monoclinic RbBi2F7 [C2/m]
functional: DFT (r2SCAN)
cell volume per atom: 18.6 Å3/atom